With rigid-ion Morse (force field), we obtain for Zr3GeO8 [Pmmm, no. 47] an incompressibility of 268 GPa. With PET-OMAD-S (machine-learned potential), we obtain for Ca2Mg2AsSe2Cl [Imm2] an incompressibility of 47 GPa. Calculations on BaMg4Ga2Pb [P4/mmm, no. 123] with hybrid DFT (HSE06) yield an incompressibility of 39 GPa. With DFT (PBEsol), we obtain for CsKRbBiF6 [R3, no. 146] an incompressibility of 25 GPa. With DFT (PBEsol), we obtain for HgTlAs3O6 [R3, no. 146] an incompressibility of 27 GPa. With PET-MAD-S 1.6+D3(BJ) (machine-learned potential), we obtain for LaAsS2 [Cm, no. 8] an incompressibility of 30 GPa. With DFT (PBEsol), we obtain for CaTaNO2 [P4mm, no. 99] an incompressibility of 126 GPa. With DFT (PBEsol), we obtain for TiPdSi [P63mc, no. 186] an incompressibility of 163 GPa. Calculations on Y2SiS [P4/mmm, no. 123] with PET-OMAD-S (machine-learned potential) yield an incompressibility of 78 GPa. Calculations on Mn3Pb [P63/mmc, no. 194] with DFT (r2SCAN) (remark: doubtful) yield an incompressibility of 61 GPa. With DFT (PBEsol), we obtain for Mg4AuSn [I422, no. 97] an incompressibility of 53 GPa. With SevenNet-0 (machine-learned potential), we obtain for NbV3O10 [P1] an incompressibility of 14 GPa. With PET-MAD-S 1.6+D3(BJ) (machine-learned potential), we obtain for C4F12P2 [P-1, no. 2] an incompressibility of 10 GPa. With DFT (PBEsol), we obtain for Mo8Pd [I4/mmm, no. 139] an incompressibility of 262 GPa. With DFT (PBEsol), we obtain for Ca2In4S7O [R3m] an incompressibility of 66 GPa. Calculations on MgZrAg [P63/mmc, no. 194] with DFT (PBEsol) yield an incompressibility of 87 GPa. With PET-OMat-S (machine-learned potential), we obtain for Ta2Ru2IrCo3 [C2/m] an incompressibility of 248 GPa. With PET-OMat-S (machine-learned potential), we obtain for HfZr3Pt2 [P4mm, no. 99] an incompressibility of 140 GPa. With PET-OMat-S (machine-learned potential), we obtain for RhNi7 [Fm-3m, no. 225] an incompressibility of 200 GPa. Calculations on Pd6Ge2Si [P-62m, no. 189] with MACE-MPA-0 (machine-learned potential) yield an incompressibility of 160 GPa. Calculations on ZrNbWN3 [P-3m1, no. 164] with SevenNet-l3i5 (machine-learned potential) yield an incompressibility of 288 GPa. Calculations on BaSrAuSb [F-43m, no. 216] with DFT (PBEsol) yield an incompressibility of 40 GPa. Calculations on Sn2CGe [R3m, no. 160] with DFT (PBEsol) yield an incompressibility of 73 GPa. With SevenNet-0 (machine-learned potential), we obtain for ZnPd2In [P4/mmm, no. 123] an incompressibility of 123 GPa.